Computed values

PBEsol+DMFT gives FeSn2 in I4/mcm (-1.6% biaxial strain in the (001) plane) a largest lasting moment of a d shell in the paramagnet of 1.065 μB, a largest instantaneous moment of a d shell of 1.943 μB and a mass enhancement of the quasiparticles of 2.762.